Simulation summary

When a Si dangling bond (backed by three Si) with added NH2 near the interface of SiO2 on Si0.75Ge0.25(001) strained to Si (z = 0.8 Å into Si0.75Ge0.25, with z = 0 at interface 2) is calculated with HSE06 hybrid DFT (remark: one site in one model; shallow levels aren't counted; a lower structure may be missing; its depth differs with its charge), the charge state stable throughout the band gap of Si0.75Ge0.25 is 0.00 e.
When In on Si's site near the interface of pseudomorphic Si0.75Ge0.25 on Si(001) (2.1 Å into the Si0.75Ge0.25 from interface 1, site bonded to 4 Si) is calculated with HSE06 hybrid DFT (remark: one site in one model; shallow levels aren't counted), the charge state stable throughout the band gap of Si0.75Ge0.25 is -1 e.